Simulation summary

* SiO2 (amorphous, 4.1 surface F per nm²), (1-ethyl-1,4-cyclohexadiene)(ethylbenzene)ruthenium adsorbed, 1.45 nm² cell, gas at 10 Pa: transition-state theory on r2SCAN+rVV10 (remark: not checked against measurements; crowded by its periodic images; one patch of a glass that a learned potential made; the slab has a lower form) log10 of the fractional coverage of physisorbed or chemisorbed intact molecules in equilibrium with the gas at 250 °C, not counting reactions -7.1
* non-crystalline Al2O3 with 7.2 surface OH groups per square nanometer, MoO2Cl2 adsorbed on a full inhibitor layer of pinacolborane (bound by HBpin + H* → BC6H12O2* + H2; 2.7 per nm²), 1.11 nm² cell, gas at 10 Pa: transition-state theory on rev-vdW-DF2//r2SCAN+rVV10 (remark: not checked against measurements; one patch of a glass that a learned potential made; the slab has a lower form; with estimated vibrations) log10 of the fractional coverage of physisorbed or chemisorbed intact molecules in equilibrium with the gas at 400 °C, not counting reactions -9.6
* a-HfO2 surface (6.7 OH·nm⁻²) after conversion of Mo(CO)6 to Mo(CO)5* with CO evolution, H2 adsorbed, 1.19 nm² cell, gas at 10 Pa: transition-state theory on rev-vdW-DF2//r2SCAN+rVV10 (remark: not checked against measurements; one patch of a glass that a learned potential made) log10 of the fractional coverage of physisorbed or chemisorbed intact molecules in equilibrium with the gas at 250 °C, not counting reactions -8.0
* clean TiN(100) surface, (ethylcyclopentadienyl)(pyrrolyl)ruthenium adsorbed, 1.16 nm² cell, gas at 10 Pa: transition-state theory on optB88-vdW//r2SCAN+rVV10 (remark: not checked against measurements; a lower, reacted state exists) log10 of the fractional coverage of physisorbed or chemisorbed intact molecules in equilibrium with the gas at 250 °C, not counting reactions 0.0
* Cu (111), bare, hydridodimethylaluminium adsorbed on a full inhibitor layer of butanethiol (bound by BuSH → C4H9S* + ½ H2; 6.1 per nm²), less one molecule per cell,, 1.48 nm² cell, gas at 10 Pa: transition-state theory on rev-vdW-DF2//r2SCAN+rVV10 (remark: not checked against measurements; with estimated vibrations) log10 of the fractional coverage of physisorbed or chemisorbed intact molecules in equilibrium with the gas at 250 °C, not counting reactions -0.3
* OH-terminated a-MoO3 (4.1 OH/nm²) as a model for molybdenum native oxide, MoCl5 adsorbed on a full inhibitor layer of (dimethylamino)trimethylsilane (bound by SiMe3(NMe2) + H* → SiC3H9* + C2H7N; 2.7 per nm²), less one molecule per cell,, 1.46 nm² cell, gas at 10 Pa: transition-state theory on r2SCAN+rVV10 (remark: not checked against measurements; one patch of a glass that a learned potential made; with estimated vibrations) log10 of the fractional coverage of physisorbed or chemisorbed intact molecules in equilibrium with the gas at 400 °C, not counting reactions -5.5
* Si0.5Ge0.5(100)-(2×1), with one Cl on each dimer atom, Si3H8 adsorbed, 1.22 nm² cell, gas at 10 Pa: transition-state theory on HSE06-D3(BJ)//r2SCAN+rVV10 (remark: not checked against measurements; one random arrangement of the alloy) log10 of the fractional coverage of physisorbed or chemisorbed intact molecules in equilibrium with the gas at 250 °C, not counting reactions -8.7
* Ru (0001), bare, tetrakis(dimethylamido)hafnium adsorbed on a full inhibitor layer of (dimethylamino)dimethyl(octyl)silane (bound by SiMe2(nOct)(NMe2) → SiC12H28N* + ½ H2; 1.9 per nm²), less one molecule per cell,, 1.57 nm² cell, gas at 10 Pa: transition-state theory on optB88-vdW//r2SCAN+rVV10 (remark: not checked against measurements; a better pose may have been missed; the reference layer relaxed to a lower form; with estimated vibrations) log10 of the fractional coverage of physisorbed or chemisorbed intact molecules in equilibrium with the gas at 250 °C, not counting reactions -3.7
* amorphous Si3N4 with 4.3 NH2 and 4.3 NH per nm², bis(ethylcyclopentadienyl)ruthenium adsorbed on a full inhibitor layer of 1,2-ethanedithiol (bound by ethanedithiol + NH2* → C2H5S2* + NH3; 3.4 per nm²), less one molecule per cell,, 1.16 nm² cell, gas at 10 Pa: transition-state theory on r2SCAN+rVV10 (remark: not checked against measurements; one patch of a glass that a learned potential made; the reference layer relaxed to a lower form; the slab has a lower form; with estimated vibrations) log10 of the fractional coverage of physisorbed or chemisorbed intact molecules in equilibrium with the gas at 250 °C, not counting reactions -7.2
* W (110), bare, tetrakis(dimethylamido)hafnium adsorbed on a full inhibitor layer of pentanenitrile (bound by BuCN → C5H8N* + ½ H2; 2.7 per nm²), 1.48 nm² cell, gas at 10 Pa: transition-state theory on rev-vdW-DF2//r2SCAN+rVV10 (remark: not checked against measurements; with estimated vibrations) log10 of the fractional coverage of physisorbed or chemisorbed intact molecules in equilibrium with the gas at 250 °C, not counting reactions -8.7
* native oxide of Co metal (wurtzite CoO(0001) model, 5.7 bridging OH groups per nm²), MoO2Cl2 adsorbed on a full inhibitor layer of acetylacetone (enol) (bound by Hacac + OH* → C5H7O2* + H2O; 2.8 per nm²), less one molecule per cell,, 1.40 nm² cell, gas at 10 Pa: transition-state theory on HSE06-D3(BJ)//r2SCAN+rVV10 (remark: not checked against measurements; with estimated vibrations) log10 of the fractional coverage of physisorbed or chemisorbed intact molecules in equilibrium with the gas at 400 °C, not counting reactions 0.0
* bare C54 TiSi2(001) surface, tetrakis(dimethylamido)hafnium adsorbed on a full inhibitor layer of acetic acid (bound by AcOH → C2H3O2* + H*; 3.2 per nm²), less one molecule per cell,, 1.57 nm² cell, gas at 10 Pa: transition-state theory on rev-vdW-DF2//r2SCAN+rVV10 (remark: not checked against measurements; the slab has a lower form; with estimated vibrations) log10 of the fractional coverage of physisorbed or chemisorbed intact molecules in equilibrium with the gas at 250 °C, not counting reactions -1.6